According to r2SCAN, trigonal C1 Ge4 Si1 (P3m1) (uniaxially strained by +0.75% along [1-100]) (remark: without LO-TO splitting) has a highest optical phonon frequency at Γ of 645 1/cm.
According to PET-MAD-S 1.6 (machine-learned potential), orthorhombic Al1 Ba2 Cd2 Ga1 Zn4 (Amm2) (remark: without LO-TO splitting) has a highest optical phonon frequency at Γ of 229 1/cm.
According to GFN1-xTB (tight binding), monoclinic Ag1 Br1 Cl1 (P2_1/m) (remark: doubtful: it relaxed to a cell whose proportions differ from the given one's by over 8%; without LO-TO splitting) has a highest optical phonon frequency at Γ of 209 1/cm.
At the HISS level, tetragonal Cs-K-In-Pb compound CsKIn2Pb2 (P4mm) (remark: without LO-TO splitting) shows a highest optical phonon frequency at Γ of 130 1/cm.
According to PBEsol, rhombohedral ordered Sn0.5Ge0.125Si0.375 (R3m) (sheared by +6.75% between the [1-100] and [0001] axes) (remark: without LO-TO splitting) has a highest optical phonon frequency at Γ of 432 1/cm.
At the PBEsol level, LaAlTe2 (Pm) (-3.6% uniaxial strain along [001], other dimensions held) (remark: without LO-TO splitting) shows a highest optical phonon frequency at Γ of 298 1/cm.
At the Stillinger-Weber (force field) level, rhombohedral ordered Cd0.4Hg0.6Te (R3m) (remark: without LO-TO splitting) shows a highest optical phonon frequency at Γ of 198 1/cm.
According to PBEsol, Sr2NiCuSb2 (P-6m2) (remark: without LO-TO splitting) has a highest optical phonon frequency at Γ of 216 1/cm.
According to HSE06, tetragonal Nb-Ir-Ga compound NbIr2Ga (I4/mmm) (remark: without LO-TO splitting) has a highest optical phonon frequency at Γ of 238 1/cm.
At the PBEsol level, rhombohedral Pd-Pt-Bi compound PdPt2Bi2 (R-3m) (remark: without LO-TO splitting) shows a highest optical phonon frequency at Γ of 167 1/cm.
According to r2SCAN, rhombohedral potassium indium chloride (KInCl3) (R3) ((0001) in-plane biaxial strain of +0.5%) (remark: without LO-TO splitting) has a highest optical phonon frequency at Γ of 259 1/cm.
At the PET-MAD-S 1.6 (machine-learned potential) level, cubic cesium sodium cadmium fluoride (Cs2NaCdF6) (Fm-3m) (remark: without LO-TO splitting) shows a highest optical phonon frequency at Γ of 410 1/cm.